Computed values

With transition-state theory on HSE06-D3(BJ)//r2SCAN+rVV10, we obtain for the reaction [C2H3O2]* + Ru(PhEt)(Et-chd) → [C2H3O2]Ru(PhEt)* + Et-chd (Ru(PhEt)(Et-chd) = (1-ethyl-1,4-cyclohexadiene)(ethylbenzene)ruthenium) at a full inhibitor layer of acetic acid (bound by AcOH + OH* → C2H3O2* + H2O; 3.4 per nm²), less one molecule per cell, on amorphous SiO2 with 4.1 OH per nm² (1.45 nm² cell, gas at 10 Pa) (remark: not checked against measurements; crowded by its periodic images; from a constrained structure, not a true saddle; one patch of a glass that a learned potential made; the products lie above the transition state; the slab has a lower form; with estimated vibrations) a base-10 logarithm of the per-site net rate in s⁻¹ at 150 °C, assuming no competing reactions of -25.1, a base-10 logarithm of the per-site net rate in s⁻¹ at 250 °C, assuming no competing reactions of -20.3 and a base-10 logarithm of the per-site net rate in s⁻¹ at 350 °C, assuming no competing reactions of -17.4.